* melilite-type Ba2Ge2OS6Zn: r²SCAN (remark: signs depend on the cell's orientation) Pockels coefficient (r63) 0.88 pm/V, Pockels coefficient (r41) 0.68 pm/V
* Ta2O5 (tantalum oxide) [No. 8]: r²SCAN (remark: signs depend on the cell's orientation) Pockels coefficient (r23) 0.68 pm/V, Pockels coefficient (r42) 0.64 pm/V, Pockels coefficient (r53) 0.13 pm/V, Pockels coefficient (r31) -0.06 pm/V